DFT results

r2SCAN+D3(BJ) gives a neutral Sb vacancy in BiSbSeTe2 (P-1) (30-atom cell) a mean outward shift of the defect site's first shell of neighbours of 0.068 Å and a largest shift of a host atom of 0.248 Å.
DFT (PBE) gives the V_Sr^× defect in Sr4Bi3 (I-43d) (28-atom simulation cell) a mean outward shift of the defect site's first shell of neighbours of -0.080 Å and a largest shift of a host atom of 0.495 Å.
DFT (PBE) gives a neutral C-on-Si antisite in Si4GeC3 (P-43m) (32-atom cell) a mean outward shift of the defect site's first shell of neighbours of -0.254 Å and a largest shift of a host atom of 0.261 Å.
DFT (PBE) predicts that the V_Al^× defect (next to 6 Al, 2 Ru, 1 Ta and 3 Ti) in Ti2TaRuAl8 (Amm2) (36-atom simulation cell) has a mean outward shift of the defect site's first shell of neighbours of -0.027 Å and a largest shift of a host atom of 0.278 Å.
DFT (PBE) gives the V_Sn^× defect (site 2 of 2) in PbSn3O8 (Cmmm) (24-atom simulation cell) a mean outward shift of the defect site's first shell of neighbours of 0.069 Å and a largest shift of a host atom of 0.102 Å.
DFT (PBEsol) predicts that a neutral Ni vacancy (next to 4 Mn, 6 Ni and 2 Pt) in Mn2PtNi5 (P4/mmm) (32-atom cell) has a mean outward shift of the defect site's first shell of neighbours of -0.019 Å and a largest shift of a host atom of 0.057 Å.
PBE+D3(BJ) predicts that the S_Te^× defect (site 2 of 3) in ordered Sb2S1.5Te1.5 (Cm) (30-atom simulation cell) has a mean outward shift of the defect site's first shell of neighbours of -0.077 Å and a largest shift of a host atom of 0.078 Å.
DFT (PBEsol) predicts that a neutral Hf vacancy in HfTiO4 (P21/m) (24-atom cell) has a mean outward shift of the defect site's first shell of neighbours of -0.119 Å and a largest shift of a host atom of 0.949 Å.
DFT (PBE) gives the V_O^× defect (site 1 of 3) in RbLaRu2O6 (P4/mmm) (30-atom simulation cell) a mean outward shift of the defect site's first shell of neighbours of -0.052 Å and a largest shift of a host atom of 0.136 Å.
DFT (PBE) gives the V_Se^× defect in BaPbSSe (R3m) (28-atom simulation cell) a mean outward shift of the defect site's first shell of neighbours of -0.087 Å and a largest shift of a host atom of 0.374 Å.
DFT (PBEsol) gives the V_In^× defect in Cu3In2AlO6 (C2/m) (36-atom simulation cell) a mean outward shift of the defect site's first shell of neighbours of 0.162 Å and a largest shift of a host atom of 0.261 Å.
DFT (PBEsol) gives a neutral N vacancy (site 2 of 8) in SiGe5N8 (Cc) (28-atom cell) a mean outward shift of the defect site's first shell of neighbours of -0.050 Å and a largest shift of a host atom of 0.214 Å.
DFT (PBEsol) gives the Y_La^× defect in lanthanum yttrium oxide (C2/m) (30-atom simulation cell) a mean outward shift of the defect site's first shell of neighbours of -0.085 Å and a largest shift of a host atom of 0.234 Å.
DFT (PBE) gives the V_N^× defect (site 3 of 4) in TaNb5N6 (Pmm2) (24-atom simulation cell) a mean outward shift of the defect site's first shell of neighbours of 0.017 Å and a largest shift of a host atom of 0.017 Å.
PBE+D3(BJ) predicts that the V_Te^× defect in trigonal tellurium (P3121) (27-atom simulation cell) has a mean outward shift of the defect site's first shell of neighbours of -0.210 Å and a largest shift of a host atom of 0.222 Å.
DFT (PBEsol) gives a neutral Ga vacancy in zinc-blende GaP (F-43m) (32-atom cell) a mean outward shift of the defect site's first shell of neighbours of -0.149 Å and a largest shift of a host atom of 0.149 Å.
DFT (PBEsol) gives the Ni_Co^× defect in CoNiSi2 (Pmm2) (32-atom simulation cell) a mean outward shift of the defect site's first shell of neighbours of 0.012 Å and a largest shift of a host atom of 0.051 Å.
DFT (PBE) predicts that the V_Fe^× defect in FeCoNi (P3m1) (biaxially strained by +1.5% in the (0001) plane, cell of 27 atoms) has a mean outward shift of the defect site's first shell of neighbours of -0.032 Å and a largest shift of a host atom of 0.059 Å.
DFT (PBEsol) gives a neutral Nb vacancy (next to 1 C and 3 O) in Nb2CO2Se (P21) (24-atom cell) a mean outward shift of the defect site's first shell of neighbours of 0.104 Å and a largest shift of a host atom of 0.812 Å.
DFT (PBE) predicts that a neutral Zn-on-Cd antisite (site 2 of 2) in Cd2Zn3S4Se (Cm) (30-atom cell) has a mean outward shift of the defect site's first shell of neighbours of -0.160 Å and a largest shift of a host atom of 0.211 Å.
DFT (PBE) predicts that the V_N^× defect in layered hexagonal aluminum nitride (32-atom simulation cell) has a mean outward shift of the defect site's first shell of neighbours of -0.014 Å and a largest shift of a host atom of 0.107 Å.
DFT (PBEsol) predicts that the V_Zn^× defect in ordered Mg0.6Zn0.4O (R-3m) (40-atom simulation cell) has a mean outward shift of the defect site's first shell of neighbours of 0.100 Å and a largest shift of a host atom of 0.127 Å.
rev-vdW-DF2 gives a neutral W-on-Se antisite in W2S3Se (P3m1) (24-atom cell) a mean outward shift of the defect site's first shell of neighbours of -0.061 Å and a largest shift of a host atom of 0.067 Å.
DFT (PBE) predicts that a neutral Br vacancy in K3Cl2Br (P-3m1) (36-atom cell) has a mean outward shift of the defect site's first shell of neighbours of -0.019 Å and a largest shift of a host atom of 0.072 Å.